Relaxed structures from a DFT study of one K atom on free-standing monolayer 1H-MoTe2 with one Mo vacancy

They can include metastable forms and reference structures, such as a clean host or a free molecule. Learned potentials proposed many of the starting structures, and made any amorphous part.

A slab (KMo20Te42, net moment 3 μB), relaxed in r2SCAN+rVV10:
63
Lattice="15.928 3.0653 0 -10.6187 12.2614 0 0 0 18" pbc="T T F"
Te 3.522 2.04 5.933
Te 7.059 2.039 5.921
Te -1.768 5.144 5.882
Te 5.3 5.116 5.926
Te 8.845 5.099 5.926
Te 12.398 5.097 5.934
Te 1.767 5.151 5.884
Te -7.045 8.155 5.884
Te -3.542 8.177 5.923
Te -0.004 8.173 5.922
Te 3.543 8.193 5.921
Te 7.087 8.178 5.926
Te 10.63 8.161 5.921
Te -5.283 11.219 5.882
Te -1.769 11.239 5.923
Te 1.737 11.227 5.882
Te 5.312 11.256 5.932
Te -0.037 14.284 5.883
Te -0.002 2.042 6.022
Te -8.851 11.241 6.023
Te 3.539 14.307 6.023
Mo 8.837 3.041 7.718
Mo 12.266 3.04 7.719
Mo 5.299 3.071 7.72
Mo -1.813 3.178 7.719
Mo 1.806 3.182 7.719
Mo -3.529 6.134 7.716
Mo -0.003 6.12 7.717
Mo 7.077 6.131 7.718
Mo 10.617 6.122 7.72
Mo 3.522 6.153 7.717
Mo -5.321 9.203 7.717
Mo -1.772 9.196 7.715
Mo 1.759 9.206 7.716
Mo 5.315 9.202 7.72
Mo 8.874 9.2 7.718
Mo -6.964 12.243 7.719
Mo -3.545 12.248 7.716
Mo 3.464 12.171 7.718
Mo 7.158 12.171 7.719
Mo 0.008 12.268 7.717
Te -0.002 2.06 9.402
Te -8.836 11.232 9.402
Te 3.524 14.298 9.402
Te 3.524 2.041 9.503
Te 7.062 2.037 9.512
Te -1.771 5.15 9.55
Te 5.3 5.119 9.509
Te 8.843 5.098 9.509
Te 12.396 5.099 9.502
Te 1.768 5.157 9.548
Te -7.041 8.151 9.548
Te -3.541 8.178 9.507
Te -0.005 8.174 9.507
Te 3.54 8.192 9.512
Te 7.089 8.177 9.508
Te 10.63 8.164 9.513
Te -5.277 11.219 9.55
Te -1.769 11.238 9.507
Te 1.733 11.221 9.549
Te 5.312 11.253 9.504
Te -0.043 14.282 9.549
K -0.002 0.002 12.118

A slab (KMo20Te42, net moment 3 μB), relaxed in r2SCAN+rVV10:
63
Lattice="15.928 3.0653 0 -10.6187 12.2614 0 0 0 18" pbc="T T F"
Te 3.52 2.051 5.923
Te 7.066 2.051 5.9
Te 5.301 5.131 5.903
Te 8.846 5.109 5.91
Te 12.396 5.104 5.911
Te -1.767 5.156 5.864
Te 1.766 5.177 5.855
Te -7.045 8.168 5.867
Te -3.54 8.187 5.901
Te -0.004 8.192 5.904
Te 3.541 8.208 5.905
Te 7.088 8.191 5.903
Te 10.631 8.173 5.897
Te -5.271 11.226 5.853
Te 1.742 11.247 5.871
Te -1.765 11.254 5.91
Te 5.306 11.269 5.911
Te -0.027 14.296 5.871
Te 0.001 2.062 5.981
Te -8.844 11.253 5.983
Te 3.552 14.327 6.023
Mo 8.842 3.049 7.701
Mo 5.314 3.09 7.698
Mo 12.278 3.054 7.709
Mo -1.816 3.181 7.693
Mo 1.784 3.214 7.687
Mo -3.53 6.145 7.696
Mo 0.001 6.138 7.696
Mo 7.075 6.146 7.698
Mo 10.62 6.136 7.698
Mo 3.523 6.161 7.697
Mo -5.314 9.216 7.696
Mo -1.774 9.207 7.698
Mo 1.756 9.223 7.7
Mo 5.32 9.216 7.699
Mo 8.875 9.209 7.696
Mo -6.958 12.226 7.688
Mo 3.472 12.192 7.709
Mo 7.148 12.186 7.695
Mo -3.548 12.263 7.698
Mo 0.012 12.283 7.704
Te -0.015 2.046 9.365
Te 3.521 2.052 9.445
Te -8.865 11.248 9.366
Te 3.527 14.312 9.416
Te 7.067 2.05 9.495
Te 5.302 5.134 9.49
Te 8.845 5.111 9.486
Te 12.393 5.115 9.487
Te -1.769 5.157 9.524
Te 1.765 5.171 9.53
Te -7.044 8.166 9.521
Te -3.541 8.185 9.49
Te -0.006 8.189 9.49
Te 3.541 8.205 9.49
Te 7.091 8.191 9.489
Te 10.63 8.176 9.493
Te -5.277 11.226 9.532
Te 1.738 11.239 9.536
Te -1.769 11.25 9.489
Te 5.313 11.261 9.489
Te -0.035 14.295 9.537
K 1.535 0.9 12.147

A slab (KMo20Te42, net moment 1 μB), relaxed in r2SCAN+rVV10:
63
Lattice="15.928 3.0653 0 -10.6187 12.2614 0 0 0 18" pbc="T T F"
Te -1.751 5.133 5.838
Te 1.754 5.134 5.844
Te 3.534 2.019 5.932
Te 7.053 2.038 5.906
Te 5.284 5.119 5.917
Te 8.823 5.108 5.914
Te 12.37 5.088 5.934
Te -7.04 8.171 5.893
Te -3.525 8.161 5.916
Te 0.007 8.156 5.927
Te 3.547 8.191 5.916
Te 7.085 8.194 5.916
Te 10.638 8.171 5.91
Te -5.232 11.213 5.865
Te -1.756 11.227 5.911
Te 1.744 11.24 5.888
Te 5.315 11.299 5.923
Te -0.091 14.279 5.857
Te -8.746 11.257 5.964
Te 3.437 14.338 5.965
Te -0.015 1.813 6.246
Mo 8.815 3.045 7.708
Mo 12.19 3.009 7.706
Mo 5.304 3.073 7.709
Mo -1.855 3.23 7.711
Mo 1.837 3.221 7.712
Mo -3.497 6.113 7.708
Mo 0.002 6.075 7.709
Mo 3.494 6.134 7.709
Mo 7.057 6.141 7.707
Mo 10.59 6.134 7.706
Mo -5.289 9.208 7.71
Mo -1.764 9.188 7.708
Mo 1.771 9.205 7.708
Mo 5.316 9.222 7.707
Mo 8.882 9.203 7.707
Mo -6.901 12.21 7.712
Mo -3.52 12.247 7.709
Mo 3.47 12.239 7.701
Mo 7.154 12.236 7.704
Mo -0.006 12.278 7.709
Te -0.014 1.853 9.198
Te 3.449 14.352 9.428
Te 3.54 2.026 9.487
Te 7.054 2.039 9.509
Te 5.286 5.12 9.497
Te 8.823 5.109 9.498
Te 12.364 5.091 9.479
Te -7.04 8.169 9.519
Te -3.523 8.16 9.5
Te 0.007 8.156 9.488
Te 3.545 8.188 9.497
Te 7.087 8.19 9.495
Te 10.638 8.17 9.502
Te -1.754 11.227 9.505
Te 1.746 11.24 9.521
Te -8.742 11.264 9.458
Te 5.313 11.289 9.468
Te -1.754 5.136 9.58
Te 1.754 5.138 9.575
Te -5.226 11.211 9.555
Te -0.091 14.279 9.557
K 5.297 13.53 12.162

A slab (KMo20Te42, net moment 1 μB), relaxed in r2SCAN+rVV10:
63
Lattice="15.928 3.0653 0 -10.6187 12.2614 0 0 0 18" pbc="T T F"
Te 0.009 2.401 7.11
Te -8.538 11.059 7.111
Te 3.19 14.112 7.11
Te 3.492 2.033 7.227
Te 7.021 2.047 7.203
Te 5.306 5.126 7.209
Te 8.85 5.104 7.206
Te -1.789 5.223 7.167
Te 1.811 5.238 7.179
Te -6.977 8.067 7.159
Te 10.654 8.122 7.203
Te -3.525 8.177 7.195
Te -0.007 8.188 7.197
Te 3.567 8.236 7.197
Te 7.087 8.181 7.214
Te -5.218 11.203 7.179
Te -1.785 11.222 7.194
Te 1.664 11.163 7.154
Te -0.158 14.26 7.155
Te 12.456 5.047 7.256
Te 5.316 11.333 7.256
Mo 12.168 2.935 9.002
Mo 5.268 3.077 9.003
Mo 8.787 3.055 9.004
Mo -1.752 3.26 9.003
Mo 1.797 3.252 9.002
Mo 7.087 6.13 9.003
Mo 10.639 6.089 9.003
Mo -3.539 6.157 9.004
Mo -0.001 6.172 9.003
Mo 3.565 6.214 9.004
Mo -5.286 9.161 9.003
Mo -1.771 9.196 9.004
Mo 1.752 9.193 9.004
Mo 5.326 9.238 9.003
Mo 8.899 9.152 9.004
Mo 3.343 12.146 9.002
Mo -6.923 12.214 9.001
Mo -0.04 12.244 9.003
Mo 7.29 12.166 9.003
Mo -3.514 12.253 9.004
K 5.292 15.315 8.993
Te 12.456 5.047 10.749
Te 5.316 11.333 10.749
Te 3.491 2.032 10.776
Te 7.02 2.047 10.804
Te 5.307 5.125 10.797
Te 8.85 5.104 10.801
Te -1.788 5.222 10.84
Te 1.81 5.236 10.827
Te -6.978 8.068 10.847
Te 10.654 8.122 10.804
Te -3.525 8.177 10.812
Te -0.007 8.188 10.81
Te 3.568 8.236 10.81
Te 7.086 8.181 10.793
Te -5.22 11.204 10.826
Te -1.785 11.222 10.813
Te 0.009 2.394 10.89
Te -8.544 11.062 10.888
Te 1.666 11.164 10.852
Te 3.196 14.115 10.89
Te -0.156 14.26 10.851
